According to r²SCAN+rVV10, monoclinic U3AgCs2S8 in Cm has a spin polarization P of the electric current of 100 %.